Simulation summary

Formula; Symmetry; Method; Result
Bi2SnS4; #12; r2SCAN+rVV10; "hole effective mass at 26° from the normal to the ab plane 0.16 m0; hole effective mass along the b axis 0.63 m0; hole effective mass along a direction 7° from [10−1] 2.0 m0"
ordered MgRuSn0.5Ge0.5; #99; r2SCAN meta-GGA; "V_zz(Ru) 5.24 ×10²¹ V/m²; EFG asymmetry parameter η at the Ru site 0.00; abs(C_Q) for Ru 58.3 MHz; Ru NQR frequency ν_NQR (highest line) 17.5 MHz; V_zz(Sn) -8.58 ×10²¹ V/m²; EFG asymmetry parameter η at the Sn site 0.00"
ordered Rb0.5Na0.5TlBr2; #10; HSE06 hybrid DFT; computed bandgap energy 3.71 eV
FrAt2; #12; r2SCAN+rVV10; "effective mass of holes in the [101] direction 0.068 m0; hole effective mass along the b axis 25 m0"
Rb4As2O7; C2; r2SCAN meta-GGA; enthalpy of formation -1.81 eV atom⁻¹
VMo2Cr6; #12; r2SCAN meta-GGA; "electron occupation of the 3d subshell per vanadium atom 3.9; mean energy of the filled vanadium 3d states measured from the Fermi level -1.60 eV; electron occupation of the 4d subshell per molybdenum atom 5.4; mean energy of the filled molybdenum 4d states measured from the Fermi level -2.44 eV; electron occupation of the 3d subshell per chromium atom 5.0; mean energy of the filled chromium 3d states measured from the Fermi level -2.12 eV"
AgIn(BF4)2; #147; r2SCAN meta-GGA; "V_zz(B) 0.097 ×10²¹ V/m²; EFG asymmetry parameter η at the B site 0.00; abs(C_Q) for B 0.095 MHz; B NQR frequency ν_NQR (highest line) 0.048 MHz"
Sc2(CN2)3; C2/m; HSE06 hybrid DFT; computed bandgap energy 2.90 eV